{"formula": "gaseous GeMe3(OSiH3)", "case": "name: trimethyl(siloxy)germane", "xc": "G0W0@ωB97X-D3(BJ)//ωB97X-D3(BJ)", "vertical ionization energy from occupied level 1 (counted from the HOMO, degenerate levels as one) [eV]": 10.4, "vertical ionization energy from occupied level 2 (counted from the HOMO, degenerate levels as one) [eV]": 10.6, "vertical ionization energy from occupied level 3 (counted from the HOMO, degenerate levels as one) [eV]": 11.6, "vertical ionization energy from occupied level 4 (counted from the HOMO, degenerate levels as one) [eV]": 13.2, "vertical ionization energy from occupied level 5 (counted from the HOMO, degenerate levels as one) [eV]": 13.4, "vertical ionization energy from occupied level 6 (counted from the HOMO, degenerate levels as one) [eV]": 14.0}
{"formula": "an Al vacancy near the interface of SiO2 on the polar faces of Al0.25Ga0.75N", "case": "3.9 Å into the Al0.25Ga0.75N from interface 2, the N face, (000-1), of Al0.25Ga0.75N against SiO2, at a site bonded to 4 N, Fermi level at the VBM of Al0.25Ga0.75N, against fcc Al", "xc": "HISS", "remark": "one site in one model; a hybrid's energy for a metal is a doubtful reference; not checked against measurements", "ΔEf, charge state 0 [eV]": 9.75, "ΔEf, charge state -1 [eV]": 11.88}